Simulation summary

Compound & Symmetry & Theory & Result \\
\hline
monoclinic LuBiO$_{4}$ & P2$_{1}$/c & r2SCAN meta-GGA & electron mass (at 4° from c) 0.40 m_e; electron mass (across that direction) 0.36 m_e \\
orthorhombic Mg$_{3}$In & Pmmm & r2SCAN meta-GGA & reflectance (450 nm) 87 %; reflectance (550 nm) 86 %; reflectance (633 nm) 86 %; reflectance (650 nm) 86 % \\